Q: What does LDA give for K2SCl6 (110) (C2/m) (thickness t = 11.1 Å) (remark: doubtful: it includes the strain energy of another functional's geometry)?
A: The surface energy per unit area is 0.1 J/m².

Task: estimate the vdW-DF3-opt2 result for YSc2In2N5 (110) (I4/mmm) (thickness t = 7.0 Å) (remark: doubtful: it includes the strain energy of another functional's geometry).
Answer: surface energy per unit area 1.1 J/m²

Q: What does HSE06 give for CoAu2Zn5 (100) (I4/mmm) (thickness t = 9.8 Å) (remark: doubtful: it includes the strain energy of another functional's geometry)?
A: The surface energy per unit area is 1.2 J/m².

Task: estimate the HISS result for Ta6RhPt5 (001) (Immm) (thickness t = 11.8 Å) (remark: doubtful: it includes the strain energy of another functional's geometry).
Answer: surface energy per unit area 3.1 J/m²

Task: estimate the r²SCAN result for ordered In0.8Al0.2As (100) (I-4) (thickness t = 14.2 Å).
Answer: surface energy per unit area 0.9 J/m²

Q: What does r²SCAN give for BaNi3Ga2 (001) (P-1) (thickness t = 13.9 Å)?
A: The surface energy per unit area is 0.8 J/m².

Task: estimate the PET-OMat-S (machine-learned potential) result for MoFe2Al (110) (Fm-3m) (thickness t = 10.2 Å) (remark: not the ground state).
Answer: surface energy per unit area 2.2 J/m²

Task: estimate the mBEEF result for the (010) surface of Ga3NP2 (Imm2) (5.5 Å film) (remark: doubtful: it includes the strain energy of another functional's geometry).
Answer: surface energy per unit area 0.9 J/m²

Q: What does MACE-MPA-0 (machine-learned potential) give for ordered Ta0.5Nb0.5Mo (010) (Cmm2) (thickness t = 9.2 Å)?
A: The surface energy per unit area is 2.5 J/m².

Q: What does HSE06 give for W8Mo (110) (I4/mmm) (thickness t = 20.0 Å) (remark: doubtful: it includes the strain energy of another functional's geometry)?
A: The surface energy per unit area is 3.8 J/m².

Q: What does r²SCAN give for Mg3La3PdIn2 (10-10) (P-62m) (thickness t = 13.2 Å)?
A: The surface energy per unit area is 1.0 J/m².

Q: What does GGA-PBEsol give for Li2BaSrBi2 (11-20) (P-3m1) (thickness t = 9.9 Å)?
A: The surface energy per unit area is 0.6 J/m².